Computed values

Sb substitution for Si at the (110) TB in MnP-type NiSi, Γ = 1/0.68 atoms/nm² by r2SCAN meta-GGA (remark: not checked against measurements) => ΔE_seg for the lowest-energy segregation site, bulk NiSi substitutional reference (negative = attractive) -0.21 eV
F-decorated O vacancy near the interface of amorphous SiO2 on amorphous InGaZnO4 (interface model 2), 1.3 angstroms inside the InGaZnO4 (amorphous) from interface 2 by HSE06 hybrid DFT (remark: one site in one model) => total spin magnetisation in charge state +1 0.00 Bohr magnetons, shortest bond length of the F atom, to Zn, charge state +1 2.189 angstrom, IAO charge of the F atom, charge state +1 -0.59 e
gas-phase reaction HfCl3(NHEt) → HfCl3 + NHEt by CCSD(T)//PBE0-D3(BJ) (remark: not checked against measurements) => bond dissociation energy at 298 K (as an enthalpy) 429.8 kJ mol⁻¹
an O vacancy in amorphous In-Ga-Zn oxide (In:Ga:Zn = 1:1:2) by HSE06 + transition-state theory with r²SCAN prefactors (remark: a learned potential made the glass; not checked against measurements) => inter-sample standard deviation of the diffusivity activation energy, charge state +2, between 100 and 400 °C 0.22 eV
reaction chain-C6* → CCCC* + C2* on Si-terminated tetragonal WSi2(112), chain-C6: a chain of bare carbon atoms by optB88-vdW//rev-vdW-DF2 (remark: the same calculation in rev-vdW-DF2 missed its lab check) => transition-state energy relative to the adsorbed reactant 2.33 eV
H2O adsorbate on the (0001) surface of α-quartz SiO2 with a geminal silanol coverage of 9.7 per nm², undissociated, 0.70 molecules/nm² by rev-vdW-DF2//r²SCAN+rVV10 (remark: the same calculation in r2SCAN+rVV10 missed its lab check) => E_ads (negative for stable adsorption) -0.51 eV
gas-phase reaction AlBr2 → AlBr + Br by CCSD(T)//PBE0-D3(BJ) (remark: not checked against measurements) => bond dissociation energy at 298 K (as an enthalpy) 224.7 kJ mol⁻¹
aqueous cleavage of the Si-Si bond of Si(SiH3)(CH3)(OH)-SiH3 (a cluster model of silicon with carbon) by water, direct reaction in pure water with 3 more waters included explicitly, no intermediate adduct by ωB97M-V/C-PCM//B3LYP-D4 (remark: this method missed its lab check) => Gibbs free energy of activation ΔG‡ at 25 °C for the greatest climb from the reactants or any previously reached minimum 115.8 kJ mol⁻¹, log10 of the per-bond transition state theory rate in s⁻¹ at 25 °C in pure H2O -7.5
amorphous InGaZnO_x (In/Ga/Zn molar ratio 4/2/3), O atom (bonded to 2 In and 2 Zn; 3.19 Å from the defect) at an O vacancy (charge +2; the missing O was bonded to 2 In and 1 Ga; nearest metals In at 2.3 Å, In at 2.3 Å, Ga at 2.4 Å, Zn at 2.6 Å and Zn at 3.4 Å) by r2SCAN meta-GGA (remark: not checked against measurements; a learned potential made the glass; without the cell's charged background, about 0.2 eV higher per unit of positive charge; with the core hole its sign may differ) => ΔEB(O 1s, initial state) with respect to the pristine-film O average -0.13 eV, change in the atom's initial-state O 1s binding energy on introducing the defect 0.21 eV
HfN (space group No. 225), interstitial Ag atom by RPBE on r²SCAN geometries (remark: not checked against measurements; it pushes an atom of N off its site) => impurity formation energy of Ag with μ_Ag = E_bulk(Ag) 10.36 eV
amorphous Si3N4 with surface densities of 4.3 NH2 and 4.3 NH per nm², reaction Mo(CO)6 → MoC6O6(NH2)* (in which the surface's Si-N bond parts, with what it took from the surface in brackets) at a full inhibitor layer of benzotriazole (bound by benzotriazole + NH2* → C6H4N3* + NH3; 3.4 per nm²), less one molecule per cell,, 1.16 nm² periodic slab, gas held at 10 Pa by transition-state theory on rev-vdW-DF2//r²SCAN+rVV10 (remark: not checked against measurements; from a constrained structure, not a true saddle; its edge-sharing tetrahedra may be unusually reactive; one patch of a glass that a learned potential made; the slab has a lower form; with estimated vibrations) => base-10 logarithm of the unimolecular rate constant from the adsorbed state in s⁻¹ at 250 °C -22.6
monoclinic HfO2 (space group P21/c), W on Hf's site, charge +1, spin 1/2, about C1 symmetry, nucleus: Hf with 7 O at 2.04 to 2.28 Å, 3.41 Å from the atom with the most spin by HSE06 hybrid DFT (remark: hardly checked against measurements for such a metal; the isotropic part lacks core polarization) => A_iso(¹⁷⁷Hf) 7.25 MHz, ¹⁷⁷Hf dipolar HFC A_dip (A∥ = A_iso + 2A_dip) 0.66 MHz
Ir(EtCp)(COD)/CH3CH(CH3)OH thermal ALD process for Ir on Ir(111), doses: 10 Pa for 2 s then 100 Pa for 10 s, with 5 s purges, cod: 1,5-cyclooctadiene by a mean-field microkinetic model on optB88-vdW//rev-vdW-DF2 (worse than guessing on published processes) (remark: this model missed its lab check; the model has no sink for the precursor's carbon, so any that stays limits growth; no growth of Ir, with solid C favoured; that may be false, as this functional puts deposition too far uphill) => net growth per cycle (GPC) of Ir at 200 °C 0.00 atoms/nm², net growth per cycle (GPC) of Ir at 300 °C 0.00 atoms/nm², net growth per cycle (GPC) of Ir at 400 °C 0.00 atoms/nm²
RuCl(CO)3* + AlH3Cl* → RuHCl(CO)3* + AlH2Cl* step on the (100) surface of RuAl with Al termination by rev-vdW-DF2 (remark: this method missed its lab check; only an estimate, as no saddle converged) => ETS − EIS, with the reactants adsorbed separately as the initial state 1.14 eV
InGaZnO4 in the amorphous phase, Ga atom (neighbours O at 1.85, 1.87 and 1.92 Å; H at 1.60 Å; nearest metal Ga at 2.97 Å; 1.6 Å from the defect) at interstitial H (charge -1; as H on metal; nearest metals Ga at 1.6 Å, Zn at 2.0 Å, Ga at 2.8 Å, In at 3.0 Å and Ga at 3.3 Å) by HSE06 on r²SCAN geometries (remark: such values missed their lab check; a learned potential made the glass; usually not the lowest form at this charge; includes a lasting rearrangement of the glass) => ⁷¹Ga C_Q -18.3 MHz, EFG tensor asymmetry 0.64
sublimation Zr2(thd)2(OiPr)6(s) → Zr2(thd)2(OiPr)6(g), molecular crystal, space group P-1, 1 formula unit per primitive cell, an ordered model of a disordered crystal by rev-vdW-DF2 (remark: this method missed its lab check on differences between like compounds; probably too high, as the crystal has no thermal expansion or disorder; a very soft mode may overstate the entropy and pressure) => molar entropy of sublimation at T = 298 K and p = 1 bar 329 J/(mol K)
I⁻ + LaCl2⁺ ion-pair channel of gas-phase LaCl2I under electron impact by PBE0-D3(BJ)//ωB97X-D3(BJ) (remark: not checked against measurements) => thermochemical reaction threshold ΔE(0 K) 6.81 eV
H-covered InP(001)-2×2, reaction CH3(g) + H* → CH4(g) (abstraction by a radical) at a surface P atom, one H per dimer, 1.39 nm² cell by transition-state theory on r²SCAN+rVV10 (remark: this method missed its lab check on barriers) => base-10 logarithm of the per-site rate (s⁻¹, per free site) of barrier crossing from the gas at 1 Torr and 400 °C 4.5, base-10 logarithm of the per-site rate (s⁻¹, per free site) of barrier crossing from the gas at 1 Torr and 550 °C 4.5, base-10 logarithm of the per-site rate (s⁻¹, per free site) of barrier crossing from the gas at 1 Torr and 700 °C 4.6
gallium zinc oxide (amorphous, 5 Ga per 1 Zn), O atom (bonded to 2 Ga and 1 Zn; 2.08 Å from the defect) at interstitial H (charge +1; as a hydroxyl; nearest metals Ga at 2.5 Å, Ga at 2.5 Å, Zn at 2.6 Å, Zn at 2.9 Å and Ga at 3.1 Å) by r2SCAN meta-GGA (remark: not checked against measurements; a learned potential made the glass; without the cell's charged background, about 0.2 eV higher per unit of positive charge; with the core hole its sign may differ) => ΔEB(O 1s, initial state) with respect to the pristine-film O average 0.37 eV, change in the atom's initial-state O 1s binding energy on introducing the defect 0.27 eV
vacancy-compensated Sm-doped Hf0.5Zr0.5O2 (monoclinic, P21/c) with 6.25% Sm on cation sites and 1.56% vacancies on O sites, zero pressure, one Hf15Zr15Sm2O63 SQS by DFT-LDA (remark: not checked against measurements) => smallest of the three pseudocubic lattice parameters 5.112 angstrom, intermediate edge length of the pseudocubic cell 5.171 angstrom, max(apc, bpc, cpc) 5.267 angstrom
the reaction CFCOH* → CFCO* + H* on Rh(211) by rev-vdW-DF2 (remark: not checked against measurements) => reaction energy with each species adsorbed separately -0.29 eV
elementary step WBr4* + * → WBr3* + Br* on W(110) by r²SCAN+rVV10//rev-vdW-DF2 (remark: the same calculation in rev-vdW-DF2 missed its lab check; the barrier may be too low, as DFT didn't follow the whole path; a reactant or product has no intact minimum) => transition-state energy relative to the adsorbed reactant 0.18 eV
amorphous Al2O3 surface with OH at an areal density of 7.2 nm⁻², F atom (in HF, which has no bond to the surface; bonded to H; donating an H bond to O) of reacted SF4 (split into F2OS (with O from the slab, with no bond to the surface), HF (with H from the slab, with no bond to the surface) and F (on Al)), surface coverage 0.90 nm⁻² by PBEsol ΔSCF on r²SCAN+rVV10 geometries (remark: not checked against measurements; one small patch, and a learned potential made the glass; the surface is metastable, as it has a lower form; other products may be lower) => ΔEB(F 1s) vs. the mean for inequivalent S-bound F in SF4(g) -3.30 eV
surface reaction CoCl(ads) + H(ads) → Co(ads) + HCl(ads) on Co/Si-terminated CoSi(100) by r²SCAN+rVV10//rev-vdW-DF2 (remark: the same calculation in rev-vdW-DF2 missed its lab check; the energy of spin polarization is rev-vdW-DF2's; the saddle is mainly another motion than the bond's breaking; the slab's lower magnetic state isn't used) => ETS − EIS, with the reactants adsorbed separately as the initial state 1.99 eV